{"compound": "amorphous Si3N4 with 4.3 NH2 and 4.3 NH per nm², carrying the product of Mo(MeCp)(CO)2(NO) → Mo(MeCp)(CO)(NO)* + CO", "system": "H2 adsorbed, lateral cell area: 1.16 nm²", "method": "r²SCAN+rVV10", "remark": "one patch of a glass that a learned potential made; the reference surface relaxed to a lower form; the slab has a lower form", "d_min(H_molecule–N_surface) [angstrom]": 2.69, "Bader charge of the adsorbate [e]": -0.01}